At the harmonic transition-state theory on optB88-vdW//rev-vdW-DF2 level, Mo(NH$_2$)Cl$_2$* → Mo(HCl)(NH)Cl* on the Mo/N-terminated β-Mo$_2$N(001) surface (remark: the same calculation in rev-vdW-DF2 missed its lab check on barriers; only an estimate, as no saddle converged) shows a log10 k$_{fwd}$ (s⁻¹) at 200 °C of -8.8, a log10 k$_{fwd}$ (s⁻¹) at 300 °C of -4.8, a log10 k$_{fwd}$ (s⁻¹) at 400 °C of -1.9 and a log₁₀ of the backward rate constant k$_b$ (s⁻¹) at 300 °C of 8.7.
At the RPBE//rev-vdW-DF2 level, the reaction Al(CH3)3F* → Al(CH3)3* + F* on Al-terminated RuAl(100) precovered with 16.7 F per nm² (1.07 nm² cell) (remark: this method puts whole depositions too far uphill; the surface itself rearranges; an adsorbed state may be short-lived; the search may have missed a lower arrangement of the layer) shows a reaction energy with each species adsorbed separately of 0.11 eV.
At the DFT (r2SCAN) level, an O atom (bonded to 2 In and 1 Ga at 1.79 to 2.24 Å) in amorphous multicomponent oxide with In, Ga and Zn cations in a mole ratio of 2:1:2 (defect-free, quenched sample 3) (remark: such values missed their lab check; a learned potential made the glass) shows a ¹⁷O C_Q of 4.34 MHz and a η (EFG) of 0.78.
According to DFT (PBEsol), migration of the Pt$_{Co}$–Vac$_{Co}$ pair in fluorite-type CoSi$_2$ (space group Fm$\bar{3}$m, #225) (path: the lowest for long-range travel) (remark: a rival form or path lies close; not checked against measurements) has a migration volume ΔV$_m$ = ∂E$_m$/∂P of 6.2 Å³, a strain derivative of the migration barrier for biaxial strain in the (001) plane (tensile positive), minimum over orientations of -105 meV/%, a highest slope of migration energy vs. tensile biaxial strain in the (001) plane among hop orientations of 13 meV/%, a minimum strain derivative of the migration barrier over orientations, uniaxial stress along [100] (tensile strain positive) of -63 meV/% and an upper limit over orientations of the slope of hopping barrier versus tensile strain, uniaxial loading along [100] of 11 meV/%.
At the hybrid DFT (HSE06) level, oxygen vacancy (V_O) in amorphous gallium zinc oxide with Ga:Zn = 5:1 (mean over samples) (remark: a learned potential made the glass; not checked against measurements) shows an activation energy for long-range migration out of the deepest trap site, charge +2 of 1.64 eV.
According to CCSD(T)//ωB97X-D3(BJ), the gas-phase dissociative electron attachment e⁻ + Nb(NtBu)H3 → NbH3⁻ + NtBu (remark: not checked against measurements; some of this molecule's thresholds have a large triples correction) has an E$_{th}$ (thermochemical, 0 K) of 4.95 eV.
According to r2SCAN+rVV10, the reaction Si-H* + TiCl4 → Si-TiCl3* + HCl (ligand exchange on a hydrogen-ended surface) on Si$_{0.5}$Ge$_{0.5}$(100)(2×1)-H with all dimer atoms singly H-terminated (1.22 nm² cell) (remark: one random arrangement of the alloy) has a d_Ti-Si (new bond, final state) of 2.52 Å.
According to r2SCAN+rVV10, monoclinic (P21/c) HfO2 with Ca on 3.12% of the cation sites and compensating vacancies on 1.56% of the O sites (clamped to the polar phase's (111) plane at +1% biaxial strain, in its own lowest orientation, one quasi-random Hf31CaO63 cell) (remark: not checked against measurements) has a theoretical bandgap energy (counting any defect levels) of 4.08 eV.
According to r2SCAN+rVV10, the reaction [C6H5S]* + HfCp(NMe2)3 → NMe2* + [C6H5S]Hf(C5H5)(NMe2)2 (HfCp(NMe2)3 = (cyclopentadienyl)tris(dimethylamido)hafnium) at a full inhibitor layer of benzenethiol (bound by PhSH + NH2* → C6H5S* + NH3; 3.4 per nm²), less one molecule per cell, on amorphous Si$_3$N$_4$ surface with 4.3 NH$_2$ nm⁻² and 4.3 NH nm⁻² (1.16 nm² cell) (remark: not checked against measurements; from a constrained structure, not a true saddle; its edge-sharing tetrahedra may be unusually reactive; one patch of a glass that a learned potential made; the slab has a lower form) has a transition-state energy relative to the separated reactants of 3.24 eV and a reaction barrier from the adsorbed state of 4.11 eV.
According to transition-state theory on r2SCAN+rVV10, one He atom in densified amorphous SiO2 (at one cell's bottleneck, in a ring of 8 Si and 8 O atoms, centred 1.91 Å from the nearest atom of the undisturbed glass, closest contact He to O 2.16 Å) (remark: not checked against measurements; the glass is a bond-switching model; uncertain by an order of magnitude or more; a real film may be far more permeable) has a log10 of that cell's dilute-gas permeability in mol/(m s Pa) at 25 °C of -22.4, a log10 of that cell's dilute-gas permeability in mol/(m s Pa) at 200 °C of -19.0, a log10 of that cell's dilute-gas permeability in mol/(m s Pa) at 400 °C of -17.3 and a log10 of that cell's dilute-gas permeability in mol/(m s Pa) at 900 °C of -15.5.
At the scalar-relativistic Hartree-Fock level, the isolated neutral Ta–W diatomic system (lowest electronic state found, relative to the separate atoms) (remark: not checked against measurements; lacks spin-orbit coupling, which matters here) shows an energy relative to the separated atoms at R = 1.1 Å of 159.3 eV, an energy relative to the separated atoms at R = 1.2 Å of 97.06 eV, an energy relative to the separated atoms at R = 1.3 Å of 59.24 eV, an energy relative to the separated atoms at R = 1.4 Å of 36.11 eV, an energy relative to the separated atoms at R = 1.5 Å of 22.17 eV and an energy relative to the separated atoms at R = 1.6 Å of 13.92 eV.
At the ωB97M-V//ωB97X-D3(BJ) level, gaseous PdBr2 (name: palladium dibromide) shows a Br 4p component of the MO emptied upon vertical ionization of 76 %, a Pd 4d component of the MO emptied upon vertical ionization of 24 % and a root-mean-square radius of the orbital emptied on vertical ionisation of 1.7 Å.
According to r2SCAN+rVV10, the reaction C2H3O2* + H2O → AcOH + OH* at a full inhibitor layer of acetic acid (bound by AcOH + OH* → C2H3O2* + H2O; 4.5 per nm²) on hydroxylated m-ZrO$_2$($\bar{1}$11) with 4.5 bridging OH/nm² (1.33 nm² cell) (remark: this method missed its lab check on layers' densities and losses) has a reaction energy from the separated reactants to the adsorbed products of 0.06 eV, a reaction energy including product desorption, relative to the separated reactants of 1.16 eV and an E$_{des}$ of the gaseous product of 1.10 eV.
At the DFT (PBEsol) level, strontium-doped wurtzite ZnO (8.33% of cation sites) (stress-free, one quasi-random Zn44Sr4O48 cell, uniform polarization reversal through the layered hexagonal structure) (remark: the same calculation in r2SCAN+rVV10 missed its lab check; real films switch at far lower fields) shows an intrinsic coercive field from the maximum slope of the switching path, forward of 19.9 MV/cm and an intrinsic E$_c$ from the steepest slope of the path (backward) of 19.5 MV/cm.
According to ωB97M-V//ωB97X-D3(BJ), gaseous C2H2 (name: acetylene) has an ionisation energy (vertical) of 11.30 eV and an adiabatic ionization energy of 11.16 eV.
According to r2SCAN+rVV10, a C atom (bonded to 2 N, and to Mo of the surface) of intact adsorbed 1,3-dimethylimidazol-2-ylidene on Mo(110), with half a layer of O in threefold hollows (2×1) (coverage 0.89 per nm²) has a d(C–N) of 1.37 Å, a d(C–Mo_surf) of 2.30 Å and a height h above the top non-H atom of the adsorbate-free slab of 1.3 Å.
According to transition-state theory on r2SCAN+rVV10, bis(cyclopentadienyl)dimethylhafnium adsorbed on (3 NH$_2$ + 1 NH$_3$) per 4 top Al atoms on AlN(0001) (1.00 nm² cell) (remark: not checked against measurements; the polar slab has an unscreened field) has an Arrhenius desorption activation energy of the intact molecule at 250 °C of 0.57 eV, a log10 of the prefactor of molecular desorption in s⁻¹ at 250 °C of 17.2, a log10 of the molecular desorption rate constant in s⁻¹ at 150 °C of 10.3, a log10 of the molecular desorption rate constant in s⁻¹ at 250 °C of 11.7, a log10 of the molecular desorption rate constant in s⁻¹ at 350 °C of 12.5 and a log10 of the molecular desorption rate constant in s⁻¹ at 450 °C of 13.1.
According to HSE06 on r2SCAN+rVV10 geometries, a bilayer heterostructure of H-WSTe atop MoSe$_2$ (stacking sequence AbA BaB, Te-W-S with Te at the interface) (sites lettered from the bottom, anions in capitals, strained to a common lattice) (remark: not checked against measurements) has a theoretical bandgap energy of 0.83 eV.
At the DFT (r2SCAN) level, an In atom (neighbours O at 2.08, 2.13, 2.19 and 2.22 Å; H at 1.80 Å; nearest metal Zn at 3.04 Å; 1.8 Å from the defect) at an O vacancy holding one H (charge +1; as H on metal; the missing O was bonded to 2 In, 1 Ga and 1 Zn; nearest metals In at 2.1 Å, Ga at 2.1 Å, In at 2.2 Å, Zn at 2.4 Å and Zn at 3.4 Å) in amorphous In-Ga-Zn oxide (In:Ga:Zn = 4:1:1) (remark: such values missed their lab check, which had only other elements; a learned potential made the glass) shows a ¹¹⁵In nuclear quadrupole coupling constant (C_Q) of 364 MHz and a η (EFG) of 0.62.
At the rev-vdW-DF2 with HSE06 band edges level, interstitial Co (Co$_{i}$) in zinc-blende ZnTe (with the pure elements as reservoirs) (remark: a lower state may be missing; not checked against measurements) shows a formation energy with the Fermi level at midgap of 2.52 eV and a lowest-formation-energy charge state at midgap of 1 e.
At the ωB97X-D3(BJ) level, gaseous Co(allyl)(CO)⁻ (doublet, anion of: (allyl)(carbonyl)cobalt) shows a Co Hirshfeld charge of -0.09 e, a Hirshfeld partial charge on the allyl moiety of -0.52 e, a Hirshfeld charge on the CO ligand of -0.38 e, a Hirshfeld spin population on the Co atom of 1.26, a Hirshfeld spin population on the allyl ligand of 0.00 and a Hirshfeld spin density on the CO ligand of -0.26.
At the DFT (LDA) level, polar o-Hf$_{0.5}$Zr$_{0.5}$O$_2$ with 6.25% of the cations replaced by La and 1.56% of the O sites left vacant as compensation (clamped to the polar phase's (111) plane at 0% biaxial strain, in its own lowest orientation, one quasi-random Hf15Zr15La2O63 cell) (remark: not checked against measurements) shows a ΔE relative to the polar Pca2_1 film of 0.0 meV per formula unit.
According to DFT (r2SCAN), antipolar orthorhombic (Pbca) HfO$_2$ doped with 6.25 cat.% Pb, charge-compensated by oxygen vacancies on 3.12% of the O sites (stress-free, one quasi-random Hf30Pb2O62 cell) (remark: not checked against measurements) has a pseudocubic lattice parameter, shortest axis of 4.995 Å, a length of the middle pseudocubic axis of 5.105 Å and a maximum pseudocubic lattice parameter of 5.258 Å.
According to RPBE//r2SCAN+rVV10, the reaction SiH4(g) + Cl* → H* + SiH3Cl(g) (exchange with a surface group; the two bonds swap partners) at a surface Si atom on Cl-terminated Si(001)-(2×1) under −1.5% in-plane strain (2.29 nm² cell) (remark: not checked against measurements) has an energy barrier measured from the adsorbed state of 2.13 eV, a transition-state energy relative to the separated reactants of 2.19 eV and a reverse barrier from the adsorbed products of 1.25 eV.